{"compound": "GdScS3", "space_group": "Pnma", "system": "(001) surface, ending in 2 S over S", "method": "DFT (r2SCAN)", "moment within spheres of topmost atoms (Gd) [μB]": 6.96}
{"compound": "cerium cobalt boride (CeCo3B2)", "space_group": "P6/mmm", "system": "(10-11)-oriented surface, terminated by a half-occupied layer of Co, with B beneath", "method": "DFT (r2SCAN)", "moment within spheres of topmost atoms (Co) [μB]": 0.81}
{"compound": "iron titanium sulfide (FeTi3S6)", "space_group": "P-31c", "system": "(0001)-oriented surface, terminated by a half-occupied layer of Ti, with 3 S beneath", "method": "DFT (r2SCAN)", "moment within spheres of topmost atoms (Fe) [μB]": 3.34}
{"compound": "barium calcium ruthenium oxide (Ba2CaRuO6)", "space_group": "Fm-3m", "system": "(111)-oriented surface, terminated by a half-occupied layer of Ca, with Ba beneath", "method": "DFT (r2SCAN)", "moment within spheres of topmost atoms (Ru) [μB]": 0.94}
{"compound": "(100) dimanganese arsenide surface", "space_group": "P4/nmm", "system": "Mn2As-terminated, with Mn2As beneath", "method": "DFT (r2SCAN)", "moment within spheres of topmost atoms (Mn) [μB]": 4.10}
{"compound": "Co3Ni intermetallic", "space_group": "Pm-3m", "system": "(110)-oriented surface, terminated by a half-occupied layer of Co, with CoNi beneath", "method": "DFT (r2SCAN)", "moment within spheres of topmost atoms (Co) [μB]": 2.04, "moment within spheres of topmost atoms (Ni) [μB]": 0.80}
{"compound": "copper gold fluoride (CuAuF4)", "space_group": "P-1", "system": "(100)-oriented surface, terminated by a half-occupied layer of Cu, with F beneath", "method": "DFT (r2SCAN)", "moment within spheres of topmost atoms (Cu) [μB]": 0.65, "moment within spheres of topmost atoms (Au) [μB]": 0.51}
{"compound": "BaSrMnSe3", "space_group": "Pnma", "system": "(100) surface, ending in Sr over Se, Ba, Se, Mn and Se", "method": "r2SCAN+rVV10", "moment within spheres of topmost atoms (Mn) [μB]": 4.11}
{"compound": "yttrium cobalt oxide (Y3CoO6)", "space_group": "Cmc2_1", "system": "(010)-oriented surface, terminated by 2 O, with O and 3 Y beneath", "method": "r2SCAN+U", "moment within spheres of topmost atoms (Co) [μB]": 2.77}
{"compound": "(001) Co(VO)2(PO4)2 surface", "space_group": "P2_1/c", "system": "terminated by O (out of O2P), with O, V, O, OP (out of O2P) and O beneath", "method": "r2SCAN+U", "moment within spheres of topmost atoms (V) [μB]": 0.69, "moment within spheres of topmost atoms (Co) [μB]": 2.48}
{"compound": "copper nickel vanadium oxide (CuNiV4O12)", "space_group": "C2", "system": "(100)-oriented surface, terminated by 4 O, with 2 V and O beneath", "method": "r2SCAN+U", "moment within spheres of topmost atoms (Cu) [μB]": 0.67, "moment within spheres of topmost atoms (Ni) [μB]": 1.69}
{"compound": "Sc5TiZn6 intermetallic", "space_group": "Cmmm", "system": "(100)-oriented surface, Sc5TiZn6-terminated, with Sc5TiZn6 beneath", "method": "DFT (r2SCAN)", "moment within spheres of topmost atoms (Ti) [μB]": 1.34}
{"compound": "lanthanum cobalt silicide (La2CoSi3)", "space_group": "P6/mmm", "system": "(10-10)-oriented surface, terminated by a half-occupied layer of La, with 2 Si beneath", "method": "DFT (r2SCAN)", "moment within spheres of topmost atoms (Co) [μB]": 1.32}
{"compound": "Fe(TeO3)F", "space_group": "P21/c", "system": "(011) surface, ending in F over F and TeO", "method": "r2SCAN+U", "moment within spheres of topmost atoms (Fe) [μB]": 3.72}
{"compound": "Mn3Au11", "space_group": "C2/m", "system": "(20-1) surface, ending in half a plane of Au over Au, Au, Au and Mn", "method": "DFT (r2SCAN)", "moment within spheres of topmost atoms (Mn) [μB]": 4.34}
{"compound": "(110) V4SiSe4S4 surface", "space_group": "F-43m", "system": "terminated by a half-occupied layer of Se2S2, with V, V2SiSe2S2, V and Se2S2 beneath", "method": "DFT (r2SCAN)", "moment within spheres of topmost atoms (V) [μB]": 0.96}
{"compound": "titanium vanadium oxide (TiVO3)", "space_group": "R-3", "system": "(01-12)-oriented surface, O-terminated, with O and TiV beneath", "method": "r2SCAN+U", "moment within spheres of topmost atoms (V) [μB]": 2.02}
{"compound": "(100) C15 Laves phase CeIr2 surface", "system": "terminated by a half-occupied layer of Ce, with 2 Ir beneath", "method": "DFT (r2SCAN)", "moment within spheres of topmost atoms (Ce) [μB]": 0.70}
{"compound": "(100) BaMnAsF surface", "space_group": "P4/nmm", "system": "BaMnAsF-terminated, with BaMnAsF beneath", "method": "DFT (r2SCAN)", "moment within spheres of topmost atoms (Mn) [μB]": 3.98}
{"compound": "ZrVO4", "space_group": "C2/m", "system": "(001) surface, ending in O over O and ZrV", "method": "r2SCAN+U", "moment within spheres of topmost atoms (V) [μB]": 0.70}
{"compound": "ScMoO4", "space_group": "Pbcn", "system": "(010) surface, ending in 2 O over Mo", "method": "r2SCAN+U", "moment within spheres of topmost atoms (Mo) [μB]": 0.46}
{"compound": "(010) double perovskite NaNd2IrO6 surface", "system": "O-terminated, with O and Nd beneath", "method": "DFT (r2SCAN)", "remark": "4f moments left out", "moment within spheres of topmost atoms (Ir) [μB]": 0.70}
{"compound": "uranium rhenium carbide (UReC2)", "space_group": "Pnma", "system": "(001)-oriented surface, C-terminated, with U beneath", "method": "DFT (r2SCAN)", "moment within spheres of topmost atoms (U) [μB]": 1.39}
{"compound": "Sc2Co", "space_group": "I4/mcm", "system": "(211) surface, ending in Co over Sc", "method": "DFT (r2SCAN)", "moment within spheres of topmost atoms (Co) [μB]": 0.03}
{"compound": "barium calcium ruthenium oxide (Ba3CaRuO6)", "space_group": "R-3c", "system": "(11-20)-oriented surface, terminated by 2 Ba, with 2 O beneath", "method": "DFT (r2SCAN)", "remark": "The ionisation energy lies outside the usual range, so it may be wrong", "moment within spheres of topmost atoms (Ru) [μB]": 1.06}
{"compound": "(10-1) Ruddlesden–Popper La4Co3O10 surface", "space_group": "P2_1/c", "system": "terminated by O (out of LaO2), with La0.5O0.5 (out of LaO2), La0.5O1.5 (out of LaO2), Co, LaO (out of LaO2), O, Co, O, LaO2, Co, LaO2, LaO2, Co, LaO2 and O beneath", "method": "DFT (r2SCAN)", "moment within spheres of topmost atoms (Co) [μB]": 2.08}
{"compound": "bismuth iron sulfide (Bi4FeS7)", "space_group": "C2/m", "system": "(31-1)-oriented surface, S-terminated, with Bi beneath", "method": "DFT (r2SCAN)", "moment within spheres of topmost atoms (Fe) [μB]": 3.32}
{"compound": "VGa intermetallic", "space_group": "P4/mmm", "system": "(100)-oriented surface, terminated by a half-occupied layer of V, with Ga beneath", "method": "DFT (r2SCAN)", "moment within spheres of topmost atoms (V) [μB]": 1.95}
{"compound": "chromium niobium sulfide (CrNb3S6)", "space_group": "P6_322", "system": "(10-10)-oriented surface, terminated by a half-occupied layer of Nb2S4, with CrNb2S4 beneath", "method": "DFT (r2SCAN)", "moment within spheres of topmost atoms (Cr) [μB]": 2.94}
{"compound": "VZn3", "space_group": "P4/mmm", "system": "(111) surface, ending in VZn3 over VZn3", "method": "DFT (r2SCAN)", "moment within spheres of topmost atoms (V) [μB]": 2.37}
{"compound": "lanthanum chromium sulfide (LaCrS3)", "space_group": "Pnma", "system": "(101)-oriented surface, S-terminated, with La beneath", "method": "DFT (r2SCAN)", "moment within spheres of topmost atoms (Cr) [μB]": 2.74}
{"compound": "(001) Cu3Ga2(SeO3)6 surface", "space_group": "P2_1/c", "system": "terminated by O (out of SeO), with a half-occupied layer of O, Se (out of SeO) and 2 O beneath", "method": "DFT (r2SCAN)", "moment within spheres of topmost atoms (Cu) [μB]": 0.64}